According to optB86b-vdW, a (100) slab of monoclinic Sr2AlGeAs [P2_1/m, No. 11] (14.6 Å film) (remark: doubtful: it includes the strain energy of another functional's geometry) has a γ_surf of 0.48 J/m².
According to MACE-MPA-0 (machine-learned potential), a (010) slab of monoclinic NbVSb4 [Cm, No. 8] (7.2 Å film) has a γ_surf of 0.96 J/m².
At the PET-OMat-S (machine-learned potential) level, a (101) slab of tetragonal Hf8Sn [I4/mmm, No. 139] (7.8 Å film) shows a γ_surf of 1.75 J/m².
At the PET-MAD-S 1.6 (machine-learned potential) level, a (311) slab of fcc Ir (6.9 Å film) shows a γ_surf of 2.92 J/m².
According to r²SCAN+SOC, a (11-20) slab of trigonal Ir3Si2 [P-3m1, No. 164] (4.0 Å film) has a γ_surf of 2.46 J/m².
According to r2SCAN, a (110) slab of tetragonal Y5IrZn4 [P4/mmm, No. 123] (9.9 Å film) has a γ_surf of 1.17 J/m².
According to r2SCAN, a (100) slab of tetragonal MgLaGa2Al [I-4m2, No. 119] (6.5 Å film) has a γ_surf of 1.21 J/m².
At the r²SCAN+rVV10 level, a (110) slab of tetragonal Mg2ZrRh [P4mm, No. 99] (9.2 Å film) (remark: doubtful: it includes the strain energy of another functional's geometry) shows a γ_surf of 1.41 J/m².